DFT results

Al$_{3}$Ni$_{2}$ (space group P$\bar{3}$m1, trigonal), interstitial N (N$_{\mathrm{i}}$) diffusion, in the fastest direction, within the (001) plane, under 1 bar of N2, as if the solution stayed dilute and no compound formed by r²SCAN+rVV10 + harmonic transition-state theory on rescaled r²SCAN geometries and vibrations (remark: not checked against measurements; the lowest interstitial has a host atom off its site, which may take a high barrier to reach; in the undisturbed crystal it would dissolve less, bind to vacancies more strongly and perhaps move faster; the barrier within one plane is at rougher settings; one hop wasn't confirmed by a DFT saddle, so a barrier may be higher; reaching this path from the most stable site may cost more) → log10 permeability in atoms/(m·s) at 100 °C 0.5, log10 permeability in atoms/(m·s) at 400 °C 8.0, log10 permeability in atoms/(m·s) at 800 °C 11.5